amorphous Ga-Zn oxide (Ga:Zn = 1:1), Ga atom (neighbours O at 1.83, 1.84, 1.88 and 1.95 Å; nearest metal Zn at 3.08 Å; 2.71 Å from the defect) at an O vacancy (charge +2; the missing O was bonded to 2 Ga and 1 Zn; nearest metals Ga at 1.9 Å, Zn at 2.0 Å, Ga at 2.7 Å, Ga at 3.3 Å and Zn at 3.4 Å) by r2SCAN ΔSCF (remark: not checked against measurements; a learned potential made the glass; without the cell's charged background, about 0.2 eV higher per unit of positive charge) → ΔBE(Ga 2p) relative to the Ga mean in the defect-free film 0.73 eV
amorphous Ga-Zn oxide (Ga:Zn = 2:1), Ga atom (neighbours O at 1.91, 1.92, 2.11 and 2.17 Å; H at 1.54 Å; nearest metal Ga at 2.83 Å; 1.54 Å from the defect) at an O vacancy with one H 2.6 Å away (charge -1; as H on metal; the missing O was bonded to 3 Ga; the metals nearest to the vacant site are Ga at 1.4 Å, Ga at 1.6 Å, Ga at 2.2 Å, Ga at 3.4 Å and Zn at 3.4 Å) by HSE06 ΔSCF on r2SCAN geometries (remark: not checked against measurements; a learned potential made the glass; metals trap two of the electrons; without the cell's charged background, about 0.2 eV higher per unit of positive charge) → ΔBE(Ga 2p) relative to the Ga mean in the defect-free film 0.00 eV